When the PrMnRhSi₂ (001) surface (No. 119) is calculated with r2SCAN, the E_surf is 1.74 J/m^2.
We ran r2SCAN+rVV10 on the Mg₃Se₂S (13-3) surface (No. 9) and found that its E_surf is 0.67 J/m^2.
We ran r2SCAN on the (001) surface of Mn3Ga2Al2 (I4/mmm) and found that its E_surf is 0.83 J/m^2.
We ran r2SCAN on the CaBeO₂ (114) surface (No. 122) and found that its E_surf is 0.87 J/m^2.
We ran r2SCAN on the BaPd₅Si₂ (103) surface (No. 71) and found that its E_surf is 0.96 J/m^2.
When the (102) surface of BaCaTe4 (P4/nbm) is calculated with r2SCAN+rVV10, the E_surf is 0.55 J/m^2.
We ran r2SCAN+rVV10 on the Sr₂Ca₂As₂O (001) surface (No. 139) and found that its E_surf is 0.61 J/m^2.
When the (10-10) surface of La2Mn3Cu9Sb7 (P-6) is calculated with r2SCAN, the E_surf is 0.66 J/m^2.